* InScCu₂O₂Te₂ in P4mm, external pressure of 10 GPa: LAK density of states within about 0.2 eV of the Fermi level 0.199 states/eV per atom
* SrHg₂O₃ in Immm: WC density of states within about 0.2 eV of the Fermi level 0.222 states/eV per atom
* B2 nickel monoaluminide in Pm3̄m: MVS density of states within about 0.2 eV of the Fermi level 0.407 states/eV per atom, mean Fermi velocity 7.056 10⁵ m/s
* CeAg2Ga in Fm-3m: PBEsol+D3 density of states within about 0.2 eV of the Fermi level 1.773 states/eV per atom, mean Fermi velocity 1.570 10⁵ m/s, spin polarisation near the Fermi level 56.99 %, largest spin moment on one atom 0.422 μB